Calculated properties

crystal & case & functional & remark & result \\
\hline
hydroxylated ($\bar{1}$11) surface of monoclinic HfO$_{2}$ with 2.3 terminal and 2.3 bridging OH groups per nm² & Sn atom (bonded to 4 Cl, and to O of the surface) of intact adsorbed SnCl4, surface concentration Γ = 0.76 nm⁻² & HSE06 ΔSCF on r2SCAN+rVV10 geometries & its lab check passed, but had no case like this; its calibration, in a metal, may not carry over; a bond of the surface opens & core-level Sn 3d5/2 binding energy (from the vacuum level of the adsorbate-free surface, calibrated to one measured line) 493.14 eV \\
(010)-oriented β-Ga$_{2}$O$_{3}$ with a hydroxylated surface (terminal OH: 5.8 × 10¹⁴ cm⁻², bridging OH: 5.8 × 10¹⁴ cm⁻²) & Sn atom (in C4H13N2OSn; bonded to 2 N and O, and to 3 O of the surface) of the adsorbed product of the step O-Sn(NMe2)3* + H2O → O-Sn(NMe2)2(OH)* + HNMe2 (earlier: Sn(NMe2)4 binds at O-H and loses NMe2 as HNMe2), surface concentration Γ = 0.73 nm⁻² & HSE06 ΔSCF on r2SCAN+rVV10 geometries & its lab check passed, but had no case like this; its calibration, in a metal, may not carry over; the product may have lower forms & core-level Sn 3d5/2 binding energy (from the vacuum level of the adsorbate-free surface, calibrated to one measured line) 491.86 eV \\
α-cristobalite SiO$_{2}$(101) surface with 4.9 single silanol groups per nm² & Sn atom (in C6H18SbSi2Sn; bonded to Sb, and to O of the surface) of the adsorbed product of the step O-SnCl* + Sb(SiMe3)3 → O-Sn(Sb(SiMe3)2)* + SiMe3Cl (earlier: SnCl2 binds at O-H and loses Cl as HCl), surface concentration Γ = 0.61 nm⁻² & r2SCAN ΔSCF on r2SCAN+rVV10 geometries & its lab check passed, but had no case like this; its calibration, in a metal, may not carry over; the product may have lower forms; less sure, as electrons probably drifted into a level that the hole pulls down & core-level Sn 3d5/2 binding energy (from the vacuum level of the adsorbate-free surface, calibrated to one measured line) 491.68 eV \\
hydroxylated rutile SnO2(110), with 4.7 terminal OH and 4.7 bridging OH per nm² & surface Sn atom (bonded to 6 O, and to Zn of the adsorbate; 2.1 Å below the adsorbate-free surface's top heavy atom) beside the adsorbed product of the step O-H* + O-ZnEt* → (O)2Zn* + C2H6 (earlier: ZnEt2 binds at O-H and loses Et as C2H6), coverage 0.78 per nm² & HSE06 ΔSCF on r2SCAN+rVV10 geometries & its lab check passed, but had no case like this; its calibration, in a metal, may not carry over; the product may have lower forms & core-level Sn 3d5/2 binding energy (from the vacuum level of the adsorbate-free surface, calibrated to one measured line) 492.11 eV \\
non-crystalline Al$_{2}$O$_{3}$ layer over a non-crystalline InGaZnO$_{4}$ underlayer & added Sn atom (bonded to 6 O at 1.98 to 2.21 Å; 2.7 Å into the amorphous InGaZnO4 from the interface) at Sn on Ga's site with added H (charge +2; 2.0 Å into the amorphous InGaZnO4 from the interface) in a stack & HSE06 ΔSCF & atoms' shifts narrowly missed their lab check; one small model of the interface; includes a wider rearrangement of the stack & core-level Sn 3d5/2 binding energy (from the valence band maximum of amorphous InGaZnO4, calibrated to one measured line) 484.55 eV \\